First-principles data

substitutional Hf replacing one Si atom at a depth of 5.1 Å beneath the Si-terminated C49-TiSi2(021) surface, axes a < c < b; RPBE on rescaled rev-vdW-DF2 geometries (remark: the same calculation in rev-vdW-DF2 missed its lab check on pure metals; the real surface would probably be partly covered by its own adatoms); substitution energy E_sub (Hf on the Si site, elemental solid reference states) 1.87 eV
tetragonal MoSi2(110) surface (Mo/Si-terminated) containing one Nb-on-Mo point defect 2.3 Å deep; RPBE on rescaled rev-vdW-DF2 geometries (remark: the same calculation in rev-vdW-DF2 missed its lab check on pure metals); substitution energy E_sub (Nb on the Mo site, elemental solid reference states) 0.19 eV; segregation energy E_seg with respect to the same type of site at a depth of 4.6 Å (negative if this site is favoured) -0.01 eV
Ta in place of one Ni atom in the top plane of the ferromagnetic Ni(100) surface; r²SCAN+rVV10 on rescaled rev-vdW-DF2 geometries (remark: the same calculation in rev-vdW-DF2 missed its lab check on pure metals); E_sub (Ta from Ta(s), Ni to FM Ni(s)) -0.43 eV; segregation energy E_seg with respect to the same type of site at a depth of 5.2 Å (negative if this site is favoured) 0.15 eV
substitutional Rh at a site 2.2 Å below the Ti(0001) surface; r²SCAN+rVV10 on rescaled rev-vdW-DF2 geometries (remark: the same calculation in rev-vdW-DF2 missed its lab check on pure metals; magnetic, but relaxed without spin); substitution energy E_sub (Rh on the Ti site, elemental solid reference states) -1.02 eV; segregation energy E_seg with respect to the same type of site at a depth of 4.5 Å (negative if this site is favoured) 0.02 eV
germanium in place of an niobium atom in amorphous Ni60Nb40, mean over sites; PBEsol on r²SCAN geometries (remark: not checked against measurements; a learned potential made the glass; only 2 sites gave a value); substitutional formation energy referenced to bulk Ge and bulk Nb -0.29 eV
Co in place of one Cu atom in the top plane of the Cu(111) surface; BEEF-vdW on rescaled rev-vdW-DF2 geometries (remark: the same calculation in rev-vdW-DF2 missed its lab check on pure metals); substitution energy E_sub (Co from FM bulk Co, Cu to bulk Cu) 0.92 eV
Sn substituting for one Si atom at a depth of 3.3 Å in Ni/Si-terminated NiSi(010), axes b < a < c; RPBE on rescaled rev-vdW-DF2 geometries (remark: the same calculation in rev-vdW-DF2 missed its lab check on pure metals); energy to substitute tin for silicon, with solid α-tin and solid silicon as reservoirs 1.29 eV; segregation energy E_seg with respect to the same type of site at a depth of 5.0 Å (negative if this site is favoured) -0.12 eV
single N_Sc defect 2.6 Å beneath the Sc-terminated ScSi(010) surface, axes c < a < b, N relaxes off the site; BEEF-vdW on rescaled rev-vdW-DF2 geometries (remark: the same calculation in rev-vdW-DF2 missed its lab check on pure metals); substitution energy of N for Sc (N referenced to gas-phase NH3 minus 3/2 H2, Sc to solid Sc) 3.47 eV
In on Ta's site in amorphous Ta39Al14N47, mean over sites; r²SCAN (remark: not checked against measurements; a learned potential made the glass); substitutional formation energy referenced to bulk In and bulk Ta 2.84 eV
platinum in place of an tungsten atom in amorphous W2C, mean over sites; r²SCAN (remark: not checked against measurements; a learned potential made the glass); substitutional formation energy referenced to bulk Pt and bulk W 0.34 eV
Re on Ta's site in amorphous Ni50Ta50, mean over sites; RPBE on r²SCAN geometries (remark: not checked against measurements; a learned potential made the glass; only 2 sites gave a value); substitutional formation energy referenced to bulk Re and bulk Ta -0.15 eV
P substituting for one Ti atom 2.2 Å below the (100) surface of TiN; BEEF-vdW on rescaled rev-vdW-DF2 geometries (remark: the same calculation in rev-vdW-DF2 missed its lab check on pure metals); substitution energy of P for Ti (P referenced to gas-phase PH3 minus 3/2 H2, Ti to solid Ti) 5.60 eV; segregation energy E_seg with respect to the same type of site at a depth of 4.2 Å (negative if this site is favoured) -0.01 eV
single F_Al defect 5.7 Å beneath the Al-terminated NiAl(100) surface, F relaxes off the site; rev-vdW-DF2 (remark: this method missed its lab check on pure metals; the clean slab may be magnetic); formation energy of substitutional F on the Al site relative to HF(g) − 1/2 H2(g) and Al(s) 3.54 eV
substitutional Ag at a site 2.3 Å below the Ru(10-11) surface; rev-vdW-DF2 (remark: this method missed its lab check on pure metals); substitution energy E_sub (Ag on the Ru site, elemental solid reference states) 2.16 eV; segregation energy E_seg with respect to the same type of site at a depth of 4.4 Å (negative if this site is favoured) 0.39 eV
Hf in place of one Ti atom 0.8 Å below the Si/Ti-terminated TiSi(210) surface, axes b < c < a; rev-vdW-DF2 (remark: this method missed its lab check on pure metals); substitution energy E_sub (Hf on the Ti site, elemental solid reference states) 0.02 eV; segregation energy E_seg with respect to the same type of site at a depth of 5.1 Å (negative if this site is favoured) -0.08 eV
substitutional Mg at a site 2.5 Å below the Mo(111) surface; RPBE on rescaled rev-vdW-DF2 geometries (remark: the same calculation in rev-vdW-DF2 missed its lab check on pure metals); substitution energy E_sub (Mg on the Mo site, elemental solid reference states) 1.29 eV; segregation energy E_seg with respect to the same type of site at a depth of 5.2 Å (negative if this site is favoured) -0.01 eV
single Ir_Si defect 3.2 Å beneath the Si-terminated Mo3Si(110) surface; RPBE on rescaled rev-vdW-DF2 geometries (remark: the same calculation in rev-vdW-DF2 missed its lab check on pure metals); substitution energy E_sub (Ir on the Si site, elemental solid reference states) 0.98 eV
Pd substituting for one Co atom at a depth of 2.1 Å in Al/Co-terminated CoAl(110); RPBE on rescaled rev-vdW-DF2 geometries (remark: the same calculation in rev-vdW-DF2 missed its lab check on pure metals); E_sub (Pd from Pd(s), Co to FM Co(s)) -0.43 eV; segregation energy E_seg with respect to the same type of site at a depth of 4.1 Å (negative if this site is favoured) -0.26 eV
Nb in place of one Ir atom 3.8 Å below the Ir(100) surface; RPBE on rescaled rev-vdW-DF2 geometries (remark: the same calculation in rev-vdW-DF2 missed its lab check on pure metals; the real surface reconstructs, unlike this one); substitution energy E_sub (Nb on the Ir site, elemental solid reference states) -1.72 eV
Ru in place of one Ta atom 0.6 Å below the N-terminated ε-TaN(10-11) surface; BEEF-vdW on rescaled rev-vdW-DF2 geometries (remark: the same calculation in rev-vdW-DF2 missed its lab check on pure metals); substitution energy E_sub (Ru on the Ta site, elemental solid reference states) 1.88 eV; segregation energy E_seg with respect to the same type of site at a depth of 3.7 Å (negative if this site is favoured) -2.17 eV
single H_Al defect 2.8 Å beneath the Al-terminated RuAl(100) surface, H sits at the side of the vacancy, whose formation is included; BEEF-vdW on rescaled rev-vdW-DF2 geometries (remark: the same calculation in rev-vdW-DF2 missed its lab check on pure metals); substitution energy E_sub, H on Al site, μ_H = ½ μ(H2, gas), μ_Al = μ(bulk Al) 3.90 eV; segregation energy E_seg with respect to the same type of site at a depth of 5.8 Å (negative if this site is favoured) -0.20 eV
Pd-doped stepped Rh(211) (one dopant atom on the Rh site 0.7 Å below the surface); BEEF-vdW on rescaled rev-vdW-DF2 geometries (remark: the same calculation in rev-vdW-DF2 missed its lab check on pure metals); substitution energy E_sub (Pd on the Rh site, elemental solid reference states) -0.09 eV; segregation energy E_seg with respect to the same type of site at a depth of 4.5 Å (negative if this site is favoured) -0.41 eV
Zr_Si in WSi2(112) (tetragonal phase, Si termination, depth 2.5 Å); BEEF-vdW on rescaled rev-vdW-DF2 geometries (remark: the same calculation in rev-vdW-DF2 missed its lab check on pure metals; metastable, as a structure with a displaced host atom lies lower); substitution energy E_sub (Zr on the Si site, elemental solid reference states) 1.26 eV; segregation energy E_seg with respect to the same type of site at a depth of 4.4 Å (negative if this site is favoured) -0.20 eV
substitutional Rh at a site 4.6 Å below the W(100) surface; r²SCAN+rVV10 on rescaled rev-vdW-DF2 geometries (remark: the same calculation in rev-vdW-DF2 missed its lab check on pure metals); substitution energy E_sub (Rh on the W site, elemental solid reference states) 0.81 eV